* dichloro(tetramethylethylenediamine)cobalt adsorbed on α-cristobalite SiO2(101) with 4.9 single silanols per nm², non-dissociative adsorption, θ = 0.61 nm⁻²: r2SCAN+rVV10 (remark: this method missed its lab check) adsorbate binding energy E$_{b}$ (more negative = stronger binding) -1.29 eV